1. hydroxylated monoclinic HfO2(-111), with 2.3 terminal OH and 2.3 bridging OH per nm², surface Hf atom (bonded to 6 O, and to O of the adsorbate; 1.6 Å below the adsorbate-free surface's top heavy atom; one of 2 alike) beside the adsorbed product of the step O-H* + Hf(OiPr)4 → O-Hf(OiPr)3* + iPrOH, coverage 0.76 per nm²: r2SCAN+rVV10 (remark: the product may have lower forms) shortest Hf–O bond length 2.02 Å, length of the longest hafnium–oxygen bond 2.22 Å, hafnium–oxygen bond distance to the adsorbate 2.18 Å